First-principles data

| Formula | Symmetry | Method | Result | experiment |
|---|---|---|---|---|
| NaIn7Sb7 | P3m1, no. 156 | r2SCAN+rVV10 | volumetric mass density 5.55 g/cm^3; signed distance to the hull of all other phases (positive above) 11 meV per atom; cohesive energy (E_coh) 2.84 eV atom⁻¹; total DOS at the Fermi energy 0.01 per eV per atom | - |
| EuB2O4 | C2/c, no. 15 | r²SCAN | volumetric mass density 4.94 g/cm^3; signed distance to the hull of all other phases (positive above) 11 meV per atom; cohesive energy (E_coh) 6.57 eV atom⁻¹ | EuB2O4 (Pbcn): density = 4.61 g/cm³ |